Calculated properties

monoclinic CoMnAs2P2 (P2/m, No. 10), SL with (m, n) = (1, 1) by DFT (PBEsol) → density of states N(E) averaged over approximately EF ± 0.4 eV 0.422 states/eV per atom, electron spin polarization in an energy window around EF -39.13 %, highest spin magnetic moment among all atomic sites 0.580 μB
tetragonal Al4Ba (I4/mmm, No. 139) by DFT (PBE) → density of states N(E) averaged over approximately EF ± 0.4 eV 0.284 states/eV per atom
monoclinic SnZrSe4 (C2/m, No. 12) by PBE+D3(BJ) → density of states N(E) averaged over approximately EF ± 0.4 eV 0.268 states/eV per atom
Si2SnGe (Pmm2), 2 + 2 superlattice by DFT-LDA → density of states N(E) averaged over approximately EF ± 0.4 eV 0.075 states/eV per atom